Computed values

r2SCAN gives ZrSi3O8 (space group C2/m) a volume of 9 Å³ per atom.